Simulation summary

[TASK] In on Hf's site near the interface of amorphous HfO2 on amorphous InGaZn4O7, 1.1 Å into the amorphous HfO2 from interface 1, at a site bonded to 7 O (remark: one site in one model; shallow levels aren't counted): equilibrium charge state over the entire bandgap of amorphous InGaZn₄O₇ = -1 e
[r²SCAN] Al on Zn's site with added H near the interface of amorphous Al2O3 on amorphous InGaZn4O7, 0.1 Å into the amorphous InGaZn4O7 from interface 1 (remark: one site in one model; shallow levels aren't counted; the passivant doesn't stay bonded at the defect; its depth differs with its charge): equilibrium charge state over the entire bandgap of amorphous InGaZn₄O₇ = 2 e